Task: estimate the PBE+D3(BJ) result for a sheet of PdTa2S3Se3 (Cm) (1 layer) (remark: doubtful).
Answer: E_vac − EF 5.3 eV

Task: estimate the PBE+D3(BJ) result for an atomically thin sheet of TiSnS4 (C2/m) (layer count 1).
Answer: E_vac − EF 6.3 eV

Q: What does DFT-PBEsol give for the (100) surface of Co2HfSi2 (I4/mmm) (7.4 Å film)?
A: The E_vac − EF is 4.7 eV.

Task: estimate the DFT-PBEsol result for a (0001) thin film of LiHg3 (≈7 Å thick, Hg → Au substitution at the outermost Hg sites).
Answer: E_vac − EF 4.4 eV

Task: estimate the DFT-PBE result for the (110) surface of PtNiGa2 (P4/mmm) (4.2 Å film).
Answer: E_vac − EF 4.8 eV

Experiment gives HfN (Fm-3m) a work function of 3.7 eV.
Q: What does PW91 give for the (001) surface of rock-salt HfN (Fm-3m) (9.0 Å film)?
A: The E_vac − EF is 2.3 eV.

Task: estimate the DFT-r2SCAN result for the (001) surface of arsenopyrite-type RuSbTe (P21/c) (6.1 Å film).
Answer: E_vac − EF 4.7 eV

Task: estimate the DFT (LDA) result for ZrMoN2(11-20) (P-6m2) (8.8 Å thick film).
Answer: E_vac − EF 4.1 eV

Q: What does DFT-PBEsol give for the (100) surface of Cu2Sb-type MnAlGe (P4/nmm) (3.8 Å film)?
A: The E_vac − EF is 4.5 eV.

Task: estimate the DFT-PBE result for V2C(10-10) (P-3m1) (7.5 Å thick film).
Answer: E_vac − EF 2.8 eV

Q: What does DFT-PBEsol give for ThCd2(11-20) (P6/mmm) (10.0 Å thick film)?
A: The E_vac − EF is 4.0 eV.

Task: estimate the DFT-r2SCAN result for TaNiSi2(1 0 0) (Pmn21) (6.1 Å thick film).
Answer: E_vac − EF 4.5 eV

Q: What does WC give for ZrNbBSi(11-20) (R3m) (6.8 Å thick film)?
A: The E_vac − EF is 3.8 eV.

Task: estimate the DFT-PBEsol result for TiMoCoAu(1 1 0) (P4mm) (4.5 Å thick film).
Answer: E_vac − EF 4.6 eV

Measurements on VB2 (P6/mmm) find a work function of 4.03 eV (298 K).
Task: estimate the DFT-PBEsol result for AlB2-type VB2(11-20) (P6/mmm) (9.0 Å thick film).
Answer: E_vac − EF 5.3 eV

Q: What does BLYP give for a (001) thin film of NiO (thickness ≈ 10 Å) (remark: doubtful)?
A: The E_vac − EF is 4.1 eV.

In the lab, Fe (bcc, Im-3m) shows a work function of 4.68 eV (single crystal, (001) face).
Task: estimate the DFT-PBEsol result for Fe(0 0 1) (Fm-3m) (10.3 Å thick film) (remark: doubtful).
Answer: E_vac − EF 5.1 eV

Q: What does revPBE+D3(BJ) give for B1 CdO(0 0 1) (20.9 Å thick film) (remark: doubtful)?
A: The E_vac − EF is 4.6 eV.

Q: What does PBEsol+U give for the (10-10) surface of RbFeMo2O8 (P-3m1) (4.9 Å film) (remark: doubtful)?
A: The E_vac − EF is 5.0 eV.

Q: What does DFT (LDA) give for TiVC2(10-10) (R-3m) (3.5 Å thick film)?
A: The E_vac − EF is 4.0 eV.

Q: What does DFT (LDA) give for a sheet of Fe2SSe (P4mm) (2 layers) (remark: doubtful)?
A: The E_vac − EF is 4.2 eV.

Task: estimate the DFT-PBE result for the (001) surface of Ti2NbCN2 (Immm) (13.7 Å film).
Answer: E_vac − EF 3.1 eV

Task: estimate the DFT-r2SCAN result for Ir3Rh(0 1 0) (C2/m) (6.8 Å thick film).
Answer: E_vac − EF 4.7 eV

Q: What does vdW-DF-C09 give for ordered PbS0.8Se0.2(1 0 0) (I4/mmm) (6.3 Å thick film)?
A: The E_vac − EF is 4.3 eV.

Q: What does DFT-PBEsol give for the (100) surface of Pd2GeSi (Pmn21) (3.5 Å film)?
A: The E_vac − EF is 4.7 eV.

Task: estimate the DFT-PBEsol result for a (100) thin film of SnO2 (≈7 Å thick, O → Se substitution at the outermost O sites).
Answer: E_vac − EF 4.7 eV

Q: What does DFT (LDA) give for the (11-20) surface of HfZr (P-6m2) (6.4 Å film)?
A: The E_vac − EF is 2.8 eV.

Q: What does DFT-PBEsol give for an atomically thin sheet of TaWS4?
A: The E_vac − EF is 5.9 eV.

Q: What does DFT (LDA) give for NiTeSe(11-20) (P3m1) (3.7 Å thick film) (remark: doubtful)?
A: The E_vac − EF is 4.5 eV.

Q: What does DFT-PBEsol give for CuTiO2(11-20) (R-3m) (7.3 Å thick film)?
A: The E_vac − EF is 3.2 eV.

Task: estimate the DFT-PBE result for ordered Ta0.5Nb0.5N(10-10) (P-3m1) (10.0 Å thick film).
Answer: E_vac − EF 4.3 eV

Q: What does DFT-PBE give for TiMo(1 0 0) (Cmmm) (7.9 Å thick film)?
A: The E_vac − EF is 3.6 eV.